magnesium orthogermanate (Imma), Bi dopant on a Ge site (BiGe), 12.5% Bi by r2SCAN -> net spin moment of the cell 1 μB, largest spin moment on one atom 0.178 μB